Calculated properties

[r²SCAN+rVV10] KGeBrCl2 (Pnma, #62): volume = 28.8 Å³/atom
[r²SCAN+rVV10] LaBi3S6 (P2_1/m, #11): volume = 25.1 Å³/atom